Simulation summary

gaseous IrF5
functional: PBE0-D3(BJ)//ωB97X-D3(BJ)
remark: a ground state's spin is unsure; strong spin-orbit coupling is left out
energy of the quintet relative to the triplet: 15.9 kJ/mol